{"compound": "Bi2Pb2Po2S3", "space_group": "No. 164", "method": "optB86b-vdW", "ΔHf [eV/atom]": -0.40}
{"compound": "MnFe7As8O32", "space_group": "No. 6", "method": "r2SCAN+U", "calculated VBM–CBM gap [eV]": 1.81}
{"compound": "GaV3N", "space_group": "No. 63", "method": "DFT (r2SCAN)", "bulk modulus B0 [GPa]": 155}
{"compound": "MnHf2Si2", "space_group": "No. 127", "method": "DFT (r2SCAN)", "ΔHf [eV/atom]": -0.72}
{"compound": "FeTbSi2", "space_group": "No. 11", "method": "DFT (r2SCAN)", "remark": "4f moments left out", "maximum on-site magnetic moment [μ_B]": 0.89, "spontaneous magnetization [T]": 0.00, "magnitude of the spin polarization at the Fermi level [%]": 0.00, "energy gain of the FM state over the most stable alternative spin configuration [meV per magnetic atom]": -6}
{"compound": "Bi4InLa2", "space_group": "No. 115", "method": "r2SCAN+rVV10", "theoretical density [g/cm³]": 8.91, "decomposition energy ΔEd (compound minus competing phases) [meV per atom]": 14, "cohesive energy [eV/atom]": 3.79, "electronic DOS g(EF) [per eV per atom]": 0.26}
{"compound": "La2LiSe3", "space_group": "No. 164", "method": "r2SCAN+rVV10", "elongation of the crystal's equilibrium form": 1, "flatness of the equilibrium crystal shape": 1.77, "dominant facet family's share of the equilibrium crystal shape (ECS) area [%]": 52, "average surface energy of the equilibrium crystal shape [J m⁻²]": 0.54, "5 nm particle formation energy [eV/atom]": -1.925, "Wulff shape sphericity Ψ": 0.83}
{"compound": "ZnRb2GeTe4", "space_group": "No. 121", "method": "DD-RSH-CAM with spin-orbit coupling", "calculated VBM–CBM gap [eV]": 1.59}